DFT results

B2GP-PLYP-D3(BJ)//ωB97X-D3(BJ) gives the gas-phase dissociation Rh(OH) → Rh + OH (remark: not checked against measurements; a ground state's spin is unsure; an atom's spin-orbit lowering may be too small) an energy required to break the bond at T = 0 K of 2.95 eV.
ωB97M-V//ωB97X-D3(BJ) predicts that the gas-phase bond cleavage of CF3CF=CHF giving CF3CFCH + F (parent molecule: (Z)-1,2,3,3,3-pentafluoropropene) (remark: not checked against measurements) has an energy required to break the bond at T = 0 K of 5.27 eV.
r²SCAN-D4//ωB97X-D3(BJ) predicts that the gas-phase dissociation InBr3(NHMe2) → InBr2(NHMe2) + Br (remark: not checked against measurements) has an energy required to break the bond at T = 0 K of 3.47 eV.
PBE0-D3(BJ)//ωB97X-D3(BJ) predicts that the loss of CO from W(CO)5(OH2) to give W(CO)4(OH2) in the gas phase (remark: not checked against measurements) has an energy required to break the bond at T = 0 K of 1.78 eV.
ωB97M-V//ωB97X-D3(BJ) gives the gas-phase dissociation TeH(NMe2) → TeH + NMe2 (remark: not checked against measurements) an energy required to break the bond at T = 0 K of 1.61 eV.
PBE0-D3(BJ)//ωB97X-D3(BJ) predicts that cleavage of the CBr2–Br bond in gas-phase CBr3 (remark: not checked against measurements) has an energy required to break the bond at T = 0 K of 2.52 eV.
PBE0-D3(BJ)//ωB97X-D3(BJ) gives the loss of OH from HfCl2(OH)2 to give HfCl2(OH) in the gas phase (remark: not checked against measurements) an energy required to break the bond at T = 0 K of 5.58 eV.
ωB97M-V//ωB97X-D3(BJ) predicts that cleavage of the NbBr2–O bond in gas-phase NbOBr2 (remark: not checked against measurements) has an energy required to break the bond at T = 0 K of 7.24 eV.
r²SCAN-D4//ωB97X-D3(BJ) predicts that cleavage of the WHCl4–Cl bond in gas-phase WHCl5 (remark: not checked against measurements) has an energy required to break the bond at T = 0 K of 2.43 eV.
B2GP-PLYP-D3(BJ)//ωB97X-D3(BJ) gives the gas-phase dissociation GeMe2Cl2 → GeMeCl2 + CH3 (remark: not checked against measurements) an energy required to break the bond at T = 0 K of 3.35 eV.
PBE0-D3(BJ)//ωB97X-D3(BJ) gives the gas-phase dissociation SeMe(SiH3) → Se(SiH3) + CH3 (remark: not checked against measurements) an energy required to break the bond at T = 0 K of 2.63 eV.
B2GP-PLYP-D3(BJ)//ωB97X-D3(BJ) gives the gas-phase dissociation GeCl4(NMe3) → GeCl3(NMe3) + Cl (remark: not checked against measurements) an energy required to break the bond at T = 0 K of 3.24 eV.
PBE0-D3(BJ)//ωB97X-D3(BJ) predicts that the gas-phase dissociation AlCpCl → AlCl + Cp (remark: not checked against measurements) has an energy required to break the bond at T = 0 K of 1.75 eV.
CCSD(T)//ωB97X-D3(BJ) predicts that the gas-phase dissociation CH2FCF2 → CH2FCF + F (parent molecule: 1,1,2-trifluoroethyl radical) (remark: not checked against measurements) has an energy required to break the bond at T = 0 K of 4.53 eV.
ωB97M-V//ωB97X-D3(BJ) predicts that the gas-phase dissociation GeMe3(SiCl3) → GeMe3 + SiCl3 (remark: not checked against measurements) has an energy required to break the bond at T = 0 K of 3.37 eV.
ωB97M-V//ωB97X-D3(BJ) predicts that the loss of NCO from VCl3(NCO) to give VCl3 in the gas phase (remark: not checked against measurements) has an energy required to break the bond at T = 0 K of 2.98 eV.
CCSD(T)//ωB97X-D3(BJ) predicts that cleavage of the MoFCl3–Cl bond in gas-phase MoFCl4 (remark: not checked against measurements; some of this molecule's thresholds have a large triples correction) has an energy required to break the bond at T = 0 K of 2.08 eV.
ωB97M-V//ωB97X-D3(BJ) predicts that the loss of NH2 from WCl5(NH2) to give WCl5 in the gas phase (remark: not checked against measurements) has an energy required to break the bond at T = 0 K of 2.10 eV.
CCSD(T)//ωB97X-D3(BJ) gives the gas-phase dissociation Ir(CO) → Ir + CO (remark: not checked against measurements) an energy required to break the bond at T = 0 K of 2.70 eV.
PBE0-D3(BJ)//ωB97X-D3(BJ) predicts that the gas-phase dissociation BH3(PMe3) → BH3 + PMe3 (remark: not checked against measurements) has an energy required to break the bond at T = 0 K of 1.88 eV.
r²SCAN-D4//ωB97X-D3(BJ) gives the gas-phase dissociation Ru(allyl)Br(CO)2 → RuBr(CO)2 + allyl (remark: not checked against measurements) an energy required to break the bond at T = 0 K of 2.20 eV.
r²SCAN-D4//ωB97X-D3(BJ) predicts that cleavage of the CI3–F bond in gas-phase CFI3 (remark: not checked against measurements) has an energy required to break the bond at T = 0 K of 4.11 eV.
CCSD(T)//ωB97X-D3(BJ) predicts that the gas-phase dissociation Mo(CNMe) → Mo + CNMe (CNMe: methyl isocyanide) (remark: not checked against measurements; a ground state's spin is unsure) has an energy required to break the bond at T = 0 K of 0.60 eV.
r²SCAN-D4//ωB97X-D3(BJ) predicts that cleavage of the HfO–O bond in gas-phase HfO2 (remark: not checked against measurements) has an energy required to break the bond at T = 0 K of 6.01 eV.